Simulation summary

Compound; Space group; Method; Cell volume per atom [Å³ per atom]
Mg2VO3; C2/m; PBEsol; 9.3